Calculated properties

ScZr<sub>3</sub>As<sub>4</sub> [P4/mmm, #123] was studied in PBEsol, Reuss's bound at 300 K, where its PBEsol Reuss bulk modulus K<sub>R</sub> at 300 K equals 115 GPa.
Within r²SCAN+rVV10, CaMgBiI [P-3m1, #164] is found to have a theoretical difference between the minimum direct gap and the fundamental band gap of the freestanding monolayer of 0.33 eV, a monolayer ionization potential of 5.11 eV, a vacuum level offset ΔE<sub>vac</sub> between the two sides of an isolated layer of 0.00 eV, a theoretical band gap shift of the free-standing single layer relative to the bulk of 0.02 eV and a net sheet magnetisation of a free-standing layer of 0 μB per nm².
BC<sub>8</sub>N [Imm2, #44] was studied in r²SCANh, where its theoretical band gap equals 2.04 eV.
Within DFT (r2SCAN), CsYHgSe<sub>3</sub> [Cmcm, #63] is found to have a crystallographic density D<sub>x</sub> of 5.72 g cm⁻³, a signed distance to the hull of all other phases (positive above) of -6 meV atom⁻¹ and a crystal binding energy relative to isolated atoms of 3.60 eV per atom. Experimentally, it has a density of 5.954 g/cm³ (orthorhombic, calculated from X-ray cell).
Within DFT (r2SCAN), Na<sub>2</sub>Ca<sub>3</sub>Si<sub>3</sub>O<sub>10</sub> [C2/c, #15] is found to have a theoretical band gap of 5.16 eV.
MnScO<sub>3</sub> [Cc, #9] (start: HSE06) was studied in spin-polarised G0W0@HSE06, where its onset of empty d states above E<sub>C</sub> in HSE06-based G0W0 equals 0.00 eV.
Within r²SCAN+U, Be<sub>2</sub>NiFeO<sub>4</sub> [P-3m1, #164] is found to have a K<sub>0</sub> of 187 GPa.
antifluorite Mg2Ge [Fm-3m] was studied in DFT (r2SCAN), where its crystallographic density D<sub>x</sub> equals 3.12 g cm⁻³, its signed distance to the hull of all other phases (positive above) equals -101 meV atom⁻¹ and its crystal binding energy relative to isolated atoms equals 2.79 eV per atom. As measured, Mg2Ge (Fm-3m) has a density of 3.08 g/cm³ (antifluorite).